WSe2(0001) covered by NaN3(01-12) by r²SCAN+rVV10 with HSE06 band edges → valence offset (film less substrate) -1.09 eV, conduction offset (film less substrate) 2.73 eV
Ge(100) covered by ScNiSb(100) by r²SCAN+rVV10 with HSE06 band edges → valence offset (film less substrate) -0.138 eV, conduction offset (film less substrate) -0.448 eV
SrS(100) covered by IrAs3(100) by r²SCAN+rVV10 with HSE06 band edges → valence offset (film less substrate) 1.61 eV, conduction offset (film less substrate) -1.08 eV
Pnma GdAlO3(110) on Immm CsS(010), fit 2 by r²SCAN+rVV10 with HSE06 band edges (remark: 4f levels left out) → valence offset (film less substrate) -3.09 eV, conduction offset (film less substrate) 1.04 eV
tetragonal ZrO2(001) covered by Ba2ZrO4(001) by r²SCAN+rVV10 with HSE06 band edges → valence offset (film less substrate) 3.77 eV, conduction offset (film less substrate) 2.69 eV
GaAs(111)A covered by NaYS2(0001), fit 3 by r²SCAN+rVV10 with HSE06 band edges → valence offset (film less substrate) -2.08 eV, conduction offset (film less substrate) -0.202 eV
Pm-3m RbAu(100) on Pm-3m BaSnO3(100), fit 2 by r²SCAN+rVV10 with HSE06 band edges → valence offset (film less substrate) 1.83 eV, conduction offset (film less substrate) -0.569 eV
I41/amd ScVO4(110) on P42/mnm TiO2(100), fit 2 by r²SCAN+rVV10 with HSE06 band edges → valence offset (film less substrate) -0.738 eV, conduction offset (film less substrate) 0.0265 eV